Computed values

## Ni(NH2SO3)2·4H2O (No. 2)
r²SCAN+rVV10 results
remark: the magnetic order is undecided
magnetic moment: 0.07 μ_B/atom

## SrMnGa2O6 (P21/c)
r²SCAN+U results
crystal density: 4.87 g/cm^3
E_compound − E_competing phases: 21 meV/atom